Simulation summary

When Mn$_4$FeSi$_3$ [P$\bar{3}$1m] (double counting: fixed, kelvin: 600) is calculated with r2SCAN+DMFT at 600 K with a fixed double counting, the share of the density of states projected onto magnetic ions at the poorer gap edge in dynamical mean-field theory (0 if there is no gap or a wide band sets it) is 0.00 %.

When InTa3O9 [C2/c] is calculated with HSE06, the minimum vertical separation between the two lowest conduction bands near the CBM (HSE06, up to 5 eV) is 0.16 eV.

We ran r2SCAN on Y$_{16}$MnW$_7$O$_{48}$ [P1] and found that its mass per unit volume is 6.31 g cm⁻³, its energy relative to the most stable decomposition products is 38 meV atom⁻¹ and its atomization energy per atom is 6.86 eV per atom.

We ran HSE06 on YInSe$_3$ [R3m] and found that its computed minimum direct energy gap is 1.49 eV.

When Ga4V2O9 [P-3c1] is calculated with HSE06, the magnetization M is 0.0 μB/atom.

We ran r2SCAN+U on GdMnO$_4$ [I4$_1$/amd] and found that its B$_0$ is 130 GPa.

We ran r2SCAN on the (101) facet of melilite-type Ba$_2$ZnGe$_2$O$_7$ (remark: with the H2O split) and found that its E$_{ads}$ (H$_2$O, metal/metalloid ion site) is -1.12 eV and its H$_2$O adsorption energy minus NH$_3$ adsorption energy on a metal/metalloid cation is -0.03 eV.

When Td-TaIrTe$_4$ is calculated with optB88-vdW, the mass per unit volume is 8.99 g cm⁻³, the energy relative to the most stable decomposition products is -34 meV atom⁻¹ and the D(E$_F$) is 0.19 per eV per atom.